## the gas-phase oxidative addition Ir(acac)(cod) + CH3CH2I → Ir(C2H5)(acac)(cod)I, acac: acetylacetonate, cod: 1,5-cyclooctadiene
PBE0-D3(BJ)//ωB97X-D3(BJ) results
remark: the same calculation in ωB97M-V missed its lab check on transition metals' reaction enthalpies
ΔrH(298 K): -42.0 kJ/mol

## monoclinic ZrO2 in P21/c, N on O's site next to N on O's site, charge -1, spin 1/2, on the O site with 4 Zr at a mean 2.21 Å and the O site with 4 Zr at a mean 2.21 Å, about Ci symmetry, nucleus: Zr with 5 O at 2.07 to 2.30 Å and 2 N at 2.12 to 2.26 Å, 2.12 Å from the atom with the most spin, mean of 2 alike
hybrid DFT (HSE06) results
remark: this charge is never the stable one; the isotropic part lacks core polarization
anisotropic component (A∥ − A_iso)/2 of the ⁹¹Zr hyperfine tensor: -3.06 MHz